We ran r2SCAN+rVV10 on BiSc2AlTe5 in #156 and found that its magnetic moment per atom is 0.00 Bohr magnetons per atom.